First-principles data

We ran ωB97M-V//ωB97X-D3(BJ) on the gas-phase fragmentation W(NO)⁺ → NO⁺ + W (remark: not checked against measurements; a ground state's spin is unsure) and found that its reaction energy for dissociation at 0 K is 4.14 eV. We ran DD-r2SCAN on a niobium dopant on a hafnium site in baddeleyite-type HfO₂ (net spin 0 μB at charge +1 and 1 μB at charge 0) (remark: such values missed their lab check) and found that its vertical transition energy for radiative electron capture, initial charge state +1 is 1.49 eV and its vertical optical transition energy for electron ionization at q = 0 is 3.42 eV.